Computed values

Compound & Space group & Method & Result \\
\hline
ZnRb$_2$GeS$_4$ & Fddd, orthorhombic & r²SCAN+rVV10 & volume per atom 27.5 A^3/atom \\
SnCuBaSb & Cmcm, orthorhombic & r²SCAN+rVV10 & real part of the dielectric constant at a wavelength of 633 nm -3.0; absorptive part ε$_2$ of the complex permittivity for 633 nm light 14 \\